RhIr3(111) surface [Pm-3m], 8.8-Å-thick slab | r²SCAN | work function: 5.45 eV
Bi3La6SbTe2 [C2/m], neutral Bi vacancy (VBi) (site 2 of 2), 36-site supercell, all Δμ = 0 relative to the elemental phases | GGA-PBEsol (remark: doubtful: it relaxed to a cell whose proportions differ from the given one's by over 8%) | defect formation energy: 3.24 eV
PtLuAs [P63/mmc], Si incorporated on the As sublattice (SiAs), with 25% silicon | r²SCAN | density of states within about 0.4 eV of the Fermi level: 0.343 states/eV per atom
MgAg2Cu [I4/mmm], (100) surface, 6.0 Å film | HSE03 | computed band gap: 0.00 eV
PdNiPt2Fe8 [C2/m] | GGA-PBEsol | volume: 12.3 Å³ per atom
Be7MgC4 [P-43m] | HSE | hole mass (harmonic mean over directions): 0.334 m_e | shear modulus (Hill average): 153.1 GPa | Young's modulus (Hill average): 361.8 GPa | energy of mixing from Mg2C and Be2C in the Fm-3m structure: 181.3 meV/atom | Poisson's ratio (Hill average): 0.181 | longitudinal speed of sound in a polycrystal: 12.53 km/s
Ba4SrPbCa2Se6S2 [P1] | PET-MAD-S 1.6 (machine-learned potential) | shear modulus (Hill average): 27.82 GPa | Young's modulus (Hill average): 69.26 GPa | highest zone-centre vibration of the computed cell: 203.5 cm⁻¹ | energy of mixing from Ba2SrCaSe3S and Ba2PbCaSe3S in the P1 structure: 1.543 meV/atom | Poisson's ratio (Hill average): 0.245 | longitudinal speed of sound in a polycrystal: 4.122 km/s
Ag3Pt(311) surface [Pm-3m], 4.8-Å-thick slab | optB88-vdW | computed band gap: 0.00 eV
Cu4FeSe3S [Cm] | GGA-PBEsol | volume: 18.0 Å³ per atom
MnFePtNi [Imm2], neutral Pt vacancy, 32-atom cell | r²SCAN | density of states within about 0.4 eV of the Fermi level: 0.886 states/eV per atom | spin polarisation near the Fermi level: -4.43 % | net spin moment of the cell: 1.84 μB | largest spin moment on one atom: 3.717 μB
Pd5Y2Ge2 [P4/mmm] | r²SCAN+SOC | energy of formation: -0.88 eV per atom
Ni2CoMn [I4/mmm] | r²SCAN | density of states within about 0.2 eV of the Fermi level: 0.797 states/eV per atom | mean Fermi velocity: 3.143 10⁵ m/s | spin polarisation near the Fermi level: -47.58 % | largest spin moment on one atom: 3.372 μB
TiV13Co2 [Imma], middle pair | HSE | density of states within about 0.4 eV of the Fermi level: 0.831 states/eV per atom
A15 niobium-tin, Au incorporated on the Sn sublattice (AuSn), 1 of 8 replaced | SCAN+rVV10 (remark: doubtful: it includes the strain energy of another functional's geometry) | substitution energy: 0.34 eV
ZnAuMg2Ba [I4mm], neutral Ba antisite on the Mg site (BaMg), 25-atom supercell | r²SCAN | density of states within about 0.4 eV of the Fermi level: 0.622 states/eV per atom
Nb2Pb3O8 [R-3m] | r²SCAN | energy of formation: -2.15 eV per atom
Zn10Au3PdMg2 [Cm] | r²SCAN | computed band gap: 0.00 eV
CoNi2InSb [P-6m2] | GGA-PBEsol (remark: without LO-TO splitting) | top optical phonon: 306 cm⁻¹
CuPd3Fe(010) surface [Cmcm], 8.9-Å-thick slab | vdW-DF-C09 | density of states within about 0.2 eV of the Fermi level: 0.488 states/eV per atom | spin polarisation near the Fermi level: -32.64 % | largest spin moment on one atom: 3.323 μB
gamma-gallium selenide, Pt incorporated on the Ga sublattice (PtGa) (site 1 of 2), 1 of 14 replaced | rVV10 | net spin moment of the cell: 1 μB | largest spin moment on one atom: 0.317 μB
ZnRu5Nb4 [P4/mmm], neutral Nb vacancy (VNb) (14-fold site), 40-site supercell, all Δμ = 0 relative to the elemental phases | BEEF-vdW (remark: doubtful: it includes the strain energy of another functional's geometry) | defect formation energy: 1.89 eV
Al10Cu3Ru2 [P-1], neutral Al antisite on the Cu site (AlCu) (site 2 of 2), 30-site supercell, all Δμ = 0 relative to the elemental phases | GGA-PBEsol | defect formation energy: 0.88 eV
RhYSb(110) surface [F-43m], 4.6-Å-thick slab | r²SCAN | computed band gap: 0.00 eV
InRbPo(001) surface [Cmcm], 13.8-Å-thick slab | HSE | electron affinity: 2.85 eV
AlTi2N MAX phase, Li incorporated on the Ti sublattice (LiTi), 1 of 16 replaced | r²SCAN | substitution energy: 1.86 eV
Al4Ni4CoTi [Cm] | SevenNet-l3i5 (machine-learned potential) | bulk modulus: 161 GPa
SnNiRhLaAs [P4/nmm] | r²SCAN | energy of formation: -0.87 eV per atom
BiSrAs(001) surface [Cmcm], 8.7-Å-thick slab | HSE (remark: doubtful: it includes the strain energy of another functional's geometry) | surface energy: 0.28 J/m²
AlZn2CaSi, thin film exposing the (100) face, ~12 Å thick ({100} of the parent tetragonal lattice), outermost Ca replaced by Li | HSEsol+SOC | density of states within about 0.2 eV of the Fermi level: 0.196 states/eV per atom
LaLuO2(11-20) surface [R-3m], 6.7-Å-thick slab | GGA-PBEsol | work function: 2.92 eV
MoTi2Mg(110) surface [P4/mmm], 11.4-Å-thick slab | r²SCAN | mean distance to the nearest neighbour: 2.692 Å | distance between the film's outermost nuclei: 9.243 Å | shortest distance between two atoms: 2.557 Å
Al2GaN2P [P1] | r²SCAN | lattice constant a: 3.367 Å | lattice constant b: 5.513 Å | lattice constant c: 8.978 Å